Computed values

hybrid DFT (HSE06) gives a magnesium atom occupying a zirconium lattice site (Mg(Zr)) in ZrO2 (zirconium(IV) oxide) (#29) (remark: the host's gap may be too narrow) a trap level Et − Ev (0/2−) of 1.41 eV and a trap depth Ec − Et (0/2−) of 4.12 eV.
DD-r2SCAN gives a substitutional scandium atom (Sc(Si)) in diamond cubic elemental silicon (global-minimum configuration found for each charge state) a trap level Et − Ev (+/0) of 0.17 eV, a pressure dependence of the (+1/0) level above EV, d(ET − EV)/dP of 49 meV/GPa and a pressure coefficient of the depth of the (+1/0) charge transition level below the conduction band edge of -66 meV/GPa.